According to DFT (PBEsol), tetragonal IrNiGe in #129 has an electron-phonon resistivity at 300 K of 73.1 μΩ cm.

According to r2SCAN+D3(BJ)-ATM, zincblende AlP in #216 (sheared by +1.5% between the [110] and [001] axes) has a ΔE vs. the undeformed cell of 0.963 meV per atom and a shear stress of 1.009 GPa.

According to r2SCAN+D3(BJ), monoclinic PtS2Cl2 in #12 (+0.8% strain applied along the [010] axis) has a calculated band-gap energy of 0.83 eV.

According to DFT (PBEsol), tetragonal CaZrCo2 in #123 has a N(E) within ~0.2 eV of EF of 0.623 states/eV per atom, an average electron speed at the Fermi level of 2.733 10⁵ m/s, a spin polarization near the Fermi level of 6.93 % and a max. atomic spin moment ms of 0.292 Bohr magnetons.

According to SevenNet-0 (machine-learned potential), rhombohedral Bi6WO12 in #148 has a polycrystalline shear modulus in the Voigt-Reuss-Hill approximation of 28.04 GPa, a VRH Young's modulus of 74.33 GPa, an elastic constant C11 of 101.0 GPa, an elastic constant C12 of 50.23 GPa, an elastic constant C13 of 44.36 GPa and an elastic constant C33 of 172.2 GPa.

At the DFT (PBEsol) level, SrCu2Ge in R-3m shows a wavenumber of the lowest-lying optical phonon at the Brillouin zone centre (negative if imaginary) of 60.41 1/cm, a phonon-limited in-plane resistivity ρab at 300 K of 16.03 μΩ cm, a ρc (phonon-limited, 300 K) of 45.45 μΩ cm, an electron-phonon coupling constant λ of 0.472 and an electron MFP at 300 K of 7.867 nm.

According to SG4, tetragonal Ag5Cu4 in #139 has a V/N of 14.4 A^3/atom.

According to DFT (PBEsol), tetragonal InGa2AlSb4 in #82 (+1% strain applied along the [110] axis) has a wavenumber of the lowest-lying optical phonon at the Brillouin zone centre (negative if imaginary) of 48.36 1/cm.

According to SCAN+rVV10, trigonal Sb3AlN3P in #156 (using the In3AlN3P cell parameters) has a N(E) within ~0.2 eV of EF of 0.365 states/eV per atom.

At the DFT (r2SCAN) level, tetragonal BaSiCl5F in #107 (remark: doubtful) shows a hole effective mass (harmonic mean over directions) of 2.655 m₀.

According to hybrid DFT (HSE06), rhombohedral Ga2NAs in #160 (at 6 GPa) has a N(E) within ~0.2 eV of EF of 0.087 states/eV per atom.

At the DFT (PBEsol) level, rhombohedral Au2PtZn4 in #166 shows a V/N of 15.9 A^3/atom.

At the TASK level, MgCd3Ge2O8 in R-3m shows an electron effective mass m* of 0.28 m₀.

According to DFT (r2SCAN), orthorhombic SrPtO3 in #63 has a calculated minimum direct band gap of 1.340 eV.

At the GAM level, tetragonal Ta3Tl in #123 shows a wavenumber of the lowest-lying optical phonon at the Brillouin zone centre (negative if imaginary) of 114.7 1/cm.

At the SCAN level, rhombohedral CdIn2SiO6 in #148 shows an electron effective mass m* of 0.23 m₀.

At the rev-vdW-DF2 level, monoclinic SnPbS4 in #14 (remark: doubtful: it includes the strain energy of another functional's geometry) shows an energy of mixing ΔE_mix (reference states: PbS2 and SnS2, both in space group Pa-3) of -0.616 meV per atom.

At the sX-LDA level, GeSbSe3 in R-3 (+1% uniaxial strain along [1-100]) shows a calculated band-gap energy of 0.35 eV.

At the SevenNet-l3i5 (machine-learned potential) level, hexagonal LuPdSn in #189 shows a heat of formation of -0.91 eV atom⁻¹.

At the hybrid DFT (HSE06) level, trigonal MgCd5S2Te4 in #156 (at 1.5 GPa) shows a relative volume variation of -3.174 %.

According to HLE17, Ca2MnI6 in P-31m (remark: doubtful) has a hole effective mass (harmonic mean over directions) of 1.520 m₀.

At the WC level, tetragonal TaNbCo2Si2 in #115 (remark: without LO-TO splitting) shows a highest-frequency Γ mode without LO–TO splitting of 377 1/cm.

According to r2SCAN+D3(BJ), tetragonal Y2ScInN4 in #123 has a heat of formation of -1.51 eV atom⁻¹.

At the GFN1-xTB (tight binding) level, orthorhombic Si5C3 in #38 (at 16 GPa) shows a V/N of 12.1 A^3/atom.